interstitial H near the interface of amorphous Al2O3 on ZnO(11-20) (1.8 Å into the amorphous Al2O3 from interface 1, bonded to 1 O at charge +1, bonded to 1 Al at charge -1) was studied in TASK (remark: one site in one model; one charge is only metastable; not converged with the cell's size; the same calculation in HSE06 missed its lab check), where its thermodynamic charge-state transition energy (+1/0) from the valence band top of ZnO equals 4.84 eV and its thermodynamic charge-state transition energy (+1/-1) from the valence band top of ZnO equals 2.73 eV.